Simulation summary

Task: estimate the SOGGA result for Mo2 Ta1 [Fd-3m].
Answer: lowest optical phonon at the zone centre (negative if imaginary) 112.3 cm⁻¹

Q: What does r²SCAN give for Cd3 Mg1 S3 Se1 [P3m1]?
A: The lowest optical phonon at the zone centre (negative if imaginary) is 32.46 cm⁻¹.

Q: What does rVV10 give for S2 Se2 Sn1 Ti1 [P-3m1] (at 6 GPa)?
A: The lowest optical phonon at the zone centre (negative if imaginary) is 46.49 cm⁻¹.

Task: estimate the r²SCAN result for Cu2Au2Ag [C2/c] (-0.75% biaxial strain in the (001) plane).
Answer: lowest optical phonon at the zone centre (negative if imaginary) 32.52 cm⁻¹